Computed values

Q: What does hybrid DFT (HSE06) give for V_As-mediated S_As diffusion in BAs (zinc-blende, q = 0) (remark: In r2SCAN the search met a form with two or more host atoms on other elements' sites, 4.0 eV under the path's top; The program warned of excitonic_instability at the lowest form or on the highest hop, so an electronic state may not be the lowest; At the highest saddle the closed shell isn't the lowest electronic state; this method missed its lab check)?
A: The Em (3D) is 6.48 eV.

Q: What does DFT (r2SCAN) give for Br migration by the interstitial mechanism in In2O3 (bixbyite, charge -1) (remark: In r2SCAN a form with the displaced host atom further from the guest, or the host further rearranged, lies up to 0.3 eV below the lowest compact form; this method missed its lab check)?
A: The Em (3D) is 1.73 eV.

Q: What does DFT (r2SCAN) give for diffusion of interstitial arsenic in BN (zinc-blende, q = -1) (remark: this method missed its lab check)?
A: The Em (3D) is 6.71 eV.

Task: estimate the DFT (r2SCAN) result for Sn migration by the interstitial mechanism in SiC [F-43m] (3C, charge +2) (remark: The final single points moved r2SCAN's barrier by +0.29 eV, so it depends on the k-points, or on which electronic state a run finds; In r2SCAN another form that isn't compact lies up to 0.3 eV below the one that the barrier counts from; At the lowest form or the saddle a carrier is only weakly bound, and spreads over much of the supercell; At the highest saddle the closed shell isn't the lowest electronic state).
Answer: Em (3D) 3.94 eV